First-principles data

Crystal; System; Functional; Remark; Quadrupolar coupling constant χ of oxygen-17 [MHz]
monoclinic HfO2; lanthanum-lanthanum pair (La(Hf)–La(Hf)), charge -1, spin 1/2, about C1 symmetry, nucleus: O with 2 Hf at 2.08 to 2.12 Å and 2 La at 2.38 to 2.39 Å, 2.52 Å from the atom with the most spin; DD-PBE0 on HSE06 geometries; "this charge is never the stable one; the sign means little, as η is near 1"; 1.21